Crystal  Symmetry  Case  Theory  Result
trigonal TiNb$_{3}$In$_{2}$C$_{2}$  No. 156  -  DFT-r2SCAN  wavelength (dip in reflectance) 630 nm; reflectance (dip in reflectance) 47 %
hexagonal La$_{3}$NiAl$_{3}$Sn$_{2}$  No. 189  -  DFT-r2SCAN  unscreened plasma energy of free electrons 2.82 eV; least unscreened plasma energy over polarisations 2.54 eV; lowest plasmon 13.07 eV; sunlight absorbed by an opaque piece 47 %; daylight through a 10 nm film 23 %; width of hyperbolic range 0.00 eV
SrRuZn3  C2/m  99Ru Mössbauer spectrum  DFT-r2SCAN  isomer shift against Ru metal (Ru) -0.39 mm/s; quadrupole coupling (Ru) 0.30 mm/s; field gradient Vzz (Ru) 3.81 ×10²¹ V/m²; field gradient's asymmetry (Ru) 0.81
RbLaSi(CN2)4  I-4  -  DFT-HSE06  calculated band gap 5.63 eV
MnFe2Cl6  Ibam  -  r2SCAN+U+rVV10  electrons per atom (filled shells, Mn 3d) 5.2; band centre from the valence band top (filled shells, Mn 3d) -2.59 eV; electrons per atom (filled shells, Fe 3d) 6.2; band centre from the valence band top (filled shells, Fe 3d) -3.33 eV; electrons per atom (filled shells, Cl 3p) 5.6; band centre from the valence band top (filled shells, Cl 3p) -2.33 eV
monoclinic LiSr$_{3}$MoO$_{6}$  No. 15  -  r2SCAN+U  electron density of states mass 1.3 m_e; effective density of conduction states at 300 K 3.8e+19 per cm³; distance to the next conduction band of its spin 0.25 eV; distance to the conduction bottom of the other spin 0.50 eV; hole mass 8.9 m_e; hole density of states mass 7.9 m_e
orthorhombic SrMg$_{5}$Zn$_{3}$  No. 63  -  DFT-r2SCAN  interband ε2 (3 eV) 7.4; interband ε2 (5 eV) 1.8
monoclinic Hf$_{2}$PdSi$_{2}$  No. 12  -  DFT-r2SCAN  shear modulus 86.3 GPa; Young's modulus 222 GPa; Poisson ratio 0.28; density 10.4 g/cm³; hydrostatic bulk modulus 172 GPa; universal anisotropy index 0.55
orthorhombic HfSe$_{3}$  No. 63  -  r2SCAN+rVV10  gap slope with pressure -151 meV/GPa; calculated gap slope with log volume 4.97 eV; calculated least direct gap slope with log volume 4.64 eV; hydrostatic bulk modulus 32.8 GPa
trigonal InAlTeO$_{6}$  No. 163  -  DFT-r2SCAN  nearest neighbours (Al–O) 1.90 Å; nearest neighbours (Te–O) 1.92 Å; nearest neighbours (In–O) 2.20 Å
monoclinic Gd$_{3}$NbO$_{7}$  No. 7  -  DFT-HSE06  calculated band gap 4.46 eV
MgS  R3m  -  DFT-HSE06  calculated least direct gap 4.53 eV; calculated band gap with spin-orbit coupling 4.52 eV
B2 CoAl  -  -  DFT-r2SCAN  interband ε2 (3 eV) 10; interband ε2 (5 eV) 8.3
monoclinic Li$_{5}$Si$_{2}$As$_{4}$  No. 12  -  DFT-r2SCAN  mean Bader basin volume (Li) 4.0 Å³; mean Bader basin volume (Si) 14.4 Å³; mean Bader basin volume (As) 38.9 Å³
hexagonal HfV$_{4}$S$_{8}$  No. 194  -  DFT-r2SCAN  field gradient Vzz (Hf) -23.0 ×10²¹ V/m²; field gradient's asymmetry (Hf) 0.02; quadrupole coupling size (Hf) 1876 MHz; highest NQR line (Hf) 402 MHz
rhombohedral SrAu$_{12}$Al$_{6}$  No. 166  -  DFT-r2SCAN  nearest neighbours (Au–Al) 2.61 Å; nearest neighbours (Sr–Au) 3.20 Å